At the MS1 level, a neutral lead vacancy defect (Vac_Pb) in Cs2MgPb (Cmcm, no. 63) (32 atoms per supercell) (remark: doubtful: the moment doesn't fit the electron count, so bands are partly filled on this k-mesh) shows a M_tot per cell of 1.75 Bohr magnetons and a maximum spin magnetic moment on a single atom of 0.042 Bohr magnetons. According to r2SCAN meta-GGA, a fluorine-on-oxygen substitution (F_O) (next to 1 Ge and 2 Ti) in TiGeO4 (Pmmm, no. 47) (1 of 24 replaced) has a M_tot per cell of 1 Bohr magnetons and a maximum spin magnetic moment on a single atom of 0.396 Bohr magnetons. At the DFT (PBEsol) level, a neutral Al vacancy (site 1 of 4) in ScAl4N5 (Cm) (50-atom cell) shows a M_tot per cell of 3 Bohr magnetons and a maximum spin magnetic moment on a single atom of 0.540 Bohr magnetons. At the r2SCAN+rVV10 level, Fe substituting for V in CaV2O5 (Pmmn) (1 in 8) (remark: not the ground state) shows a M_tot per cell of 11 Bohr magnetons and a maximum spin magnetic moment on a single atom of 3.736 Bohr magnetons. According to r2SCAN meta-GGA, a tin-on-bismuth substitution (Sn_Bi) in GdBiO4 (C2/c, no. 15) (1 of 4 replaced) has a M_tot per cell of 27 Bohr magnetons and a maximum spin magnetic moment on a single atom of 6.921 Bohr magnetons. At the r2SCAN+D3(BJ) level, Ga substituting for Li in ferroelectric LiNbO3 (R3c) (1 in 8) (remark: doubtful: the moment doesn't fit the electron count, so bands are partly filled on this k-mesh) shows a M_tot per cell of 1.407 Bohr magnetons and a maximum spin magnetic moment on a single atom of 0.129 Bohr magnetons. At the r2SCAN meta-GGA level, the neutral lithium interstitial (Li_i) in Rb2ZnGe (Cmcm, no. 63) (32 atoms per supercell) (remark: doubtful: the moment doesn't fit the electron count, so bands are partly filled on this k-mesh) shows a M_tot per cell of 0.750 Bohr magnetons and a maximum spin magnetic moment on a single atom of 0.045 Bohr magnetons. At the N12 level, a manganese-on-ruthenium substitution (Mn_Ru) in LaYRu4 (F-43m, no. 216) (1 of 16 replaced) (remark: doubtful) shows a M_tot per cell of 3.181 Bohr magnetons. According to r2SCAN+rVV10, a neutral ruthenium-on-aluminum antisite (Ru_Al) (8-fold site) in Ru2CoAl3 (P4/nmm, no. 129) (24 atoms per supercell) (remark: doubtful) has a M_tot per cell of 2.298 Bohr magnetons. According to DFT-LDA, a manganese-on-tellurium substitution (Mn_Te) (3-fold site) in GeAs2Te4 (R-3m, no. 166) (1 of 16 replaced) (remark: doubtful: the moment doesn't fit the electron count, so bands are partly filled on this k-mesh) has a M_tot per cell of 3.323 Bohr magnetons and a maximum spin magnetic moment on a single atom of 3.583 Bohr magnetons. According to r2SCAN+D3(BJ)-ATM, a neutral francium vacancy defect (Vac_Fr) in Fr2AgGaF6 (Fm-3m, no. 225) (30 atoms per supercell) has a M_tot per cell of 1 Bohr magnetons and a maximum spin magnetic moment on a single atom of 0.246 Bohr magnetons. According to DFT (PBEsol), Pb substituting for Ga in Cr2GaC MAX phase (P63/mmc) (25% Pb) (remark: doubtful) has a M_tot per cell of 0.759 Bohr magnetons and a maximum spin magnetic moment on a single atom of 0.346 Bohr magnetons.